Simulation summary

formula  case  method  remark  (-/0) CTL below the CBM [eV]  acceptor ionization energy (-/0) [eV]
amorphous InGaZnO$_{4}$ containing an O_i defect  site with a peroxo group for q = 0, binding Ga (1.91 Å) and In (2.13 Å) through one O, and two In (2.19, 2.33 Å) through the other  HSE06  a learned potential made the glass; not checked against measurements, and a related check on crystals missed; a single hole may be bound too weakly; one site in one model  0.68  1.88